## NiCu7Zn4 (P-1)
r2SCAN results
resistivity times mean free path along worst axis: 9.08 ×10⁻¹⁶ Ω m²

## CuSb4Sc2 (P-4m2)
r2SCAN results
formation energy: -0.57 eV per atom

## Mn2PdTe4 (C2/m)
r2SCAN results
largest spin moment within a sphere: 3.97 μB

## MgRh3Sn2 (Cmmm)
r2SCAN results
colour CIELAB (L*): 75
colour CIELAB (a*): 0.00
colour CIELAB (b*): 1
colour CIELAB (C*): 1

## Ga2LaPt2 (I4/mmm)
r2SCAN results
states at the Fermi level per eV per atom of its element (La 5d): 0.81
states at the Fermi level per eV per atom of its element (La 4f): 0.095
states at the Fermi level per eV per atom of its element (Pt 5d): 0.50
states at the Fermi level per eV per atom of its element (Ga 4s): 0.048
states at the Fermi level per eV per atom of its element (Ga 4p): 0.44

## CuH4K3 (Pmmn)
r2SCAN results
electron density of states mass: 1.7 m_e
effective density of conduction states at 300 K: 5.6e+19 per cm³
distance to the next conduction band: 0.15 eV
hole mass: 2.1 m_e
hole density of states mass: 3.8 m_e
effective density of valence states at 300 K: 1.8e+20 per cm³

## CoGa4 (R-3m)
r2SCAN results
nearest neighbours (Co–Ga): 2.39 Å

## Al2BaP2 (P2_1/m)
r2SCAN results
gap slope with pressure: -23.1 meV/GPa
calculated gap slope with log volume: 1.24 eV
calculated least direct gap slope with log volume: 1.25 eV
hydrostatic bulk modulus: 53.6 GPa

## Hf2Pt3Cu (P4mm)
r2SCAN results
volume: 16.7 Å³ per atom

## Ti6Rh5Ga (Immm)
r2SCAN results
field gradient Vzz (Ga): -2.90 ×10²¹ V/m²
field gradient's asymmetry (Ga): 0.08
quadrupole coupling size (Ga): 12.0 MHz
highest NQR line (Ga): 6.01 MHz

## Cl6NaSnTi (C2/c)
r2SCAN+U+rVV10 results
electron density of states mass: 8.5 m_e
effective density of conduction states at 300 K: 6.3e+20 per cm³
distance to the next conduction band of its spin: 0.07 eV
hole mass: 13 m_e
hole density of states mass: 9.7 m_e
effective density of valence states at 300 K: 7.6e+20 per cm³

## BeCN2 (Cm)
r2SCAN+rVV10 results
bulk over shear modulus: 1.55
longitudinal sound speed: 9.86 km/s
transverse sound speed: 5.81 km/s
mean sound speed: 6.44 km/s
Debye temperature: 926 K
minimum lattice thermal conductivity: 2.8 W/(m K)

## ordered ReSe0.5S1.5 (P-1)
r2SCAN+rVV10 results
elastic constant (C45): -0.5 GPa
elastic constant (C46): 0.0 GPa
elastic constant (C56): 0.6 GPa

## AlNb4Te8 (R3m)
HSE06 results
calculated band gap: 0.72 eV

## Ba2Rh (P63mc)
r2SCAN+rVV10 results
mean Bader basin volume (Ba): 41.1 Å³
mean Bader basin volume (Rh): 40.8 Å³

## IrNi2Zn (Pmm2)
r2SCAN results
bulk modulus: 231 GPa